Calculated properties

In2Al5P5Sb2 (R3m), on the lattice of In2Al5P5As2 | DFT-HSE06 | computed smallest direct gap: 1.195 eV
C6H14O5 (#5), under 4.5 GPa pressure | HSE06+D3(BJ) | computed smallest direct gap: 7.946 eV | hole mass (harmonic mean over directions): 1.787 m_e
AgCuSbO3 (#7), under 2.5 GPa pressure | DFT-HSE06 | computed smallest direct gap: 2.426 eV | hole mass (harmonic mean over directions): 1.943 m_e
scandium sodium silver telluride (Sc2NaAgTe4) (#46) | DFT-HSE06 | computed smallest direct gap: 1.373 eV